PBE+D3(BJ) run on CdCl2-type CdBr2 (remark: doubtful) finished: lattice thermal conductivity along the c axis at 300 K = 0.644 W/(m K)
DFT-PBEsol run on Al2BN3 (space group I-4m2, No. 119) (remark: doubtful) finished: lattice thermal conductivity along the c axis at 300 K = 42.00 W/(m K)
DFT-PBEsol run on 3R-CuAlO2 (remark: doubtful) finished: lattice thermal conductivity along the c axis at 300 K = 69.85 W/(m K) [experimental value: thermal conductivity 3.5 W/(m K) (delafossite, 298 K)]
DFT-PBEsol run on Al2AsP (space group P-4m2, No. 115) (remark: doubtful) finished: lattice thermal conductivity along the c axis at 300 K = 43.74 W/(m K)